DFT results

GGA-PBEsol predicts that cubic Al1 As4 B3 (#215) has a volume of 15.9 Å³ per atom.

r²SCAN predicts that GeSiO4 (C2221) has a volume of 14.3 Å³ per atom.

rigid-ion Morse (force field) gives rhombohedral Al1 Mg1 O4 Sc1 (#160) a volume of 10.8 Å³ per atom.

GGA-PBE predicts that FeCo3 (Fm-3m) has a volume of 11.2 Å³ per atom.